DFT results

With r2SCAN meta-GGA, we obtain for an extra Mg atom in amorphous Zr2Al2O7 (charge +2, mean over cells) (remark: a learned potential made the glass) a Bader charge of Mg (at the transition state of migration) of 1.74 e, a net spin moment (at the transition state of migration) of 0 μB, a distance from Mg to its nearest atom (at the transition state of migration) of 1.89 Å and a strain energy of the glass (at the transition state of migration) of 2.92 eV. Calculations on Ti-site Mg in amorphous Ti42Si8N50 (mean over sites) with r2SCAN meta-GGA (remark: a learned potential made the glass) yield a Bader charge of Mg of 1.70 e, a Bader volume of Mg of 5.0 Å³, a magnetic moment of Mg of 0.0 μB and a distance from Mg to its nearest atom of 2.03 Å. With r²SCAN on r²SCAN+rVV10 geometries, we obtain for a Mg atom (bonded to 7 C, and to 2 Si and Ti of the surface) of intact adsorbed MgCp2 on clean C54-TiSi2(001) slab (coverage 0.64 per nm²) (remark: the thin slab distorts; the surface is metastable, as it has a lower form; partly dissociated, with a bond stretched by over 18%) a Bader charge of Mg (ground state) of 1.60 e, a Bader charge of Mg (with the core hole, counting its charge) of 1.38 e and an adsorbate's gain of Bader electrons with the core hole (which overstates the charge transfer) of 1.07. With r2SCAN meta-GGA, we obtain for magnesium fluoride (MgF2) [P4_2/mnm] (rutile-type structure) a Bader charge of Mg (on the site beside 6 F) of 1.72 e and a Bader charge of F (on the site beside 3 Mg) of -0.86 e.